First-principles data

free-standing (101) slab of polar orthorhombic (Pca21) ZrO2 with 8 cation layers, polar axis along c, 1 HF adsorbed on each surface per 37 Å² cell | r²SCAN+rVV10 (remark: not checked against measurements; includes the effect of the field from its faces' net charge; the bare film is only metastable; it may have no barrier to the lower form; only metastable) | energy change from the bare film (per HF taken up, negative if favorable): -2.856 eV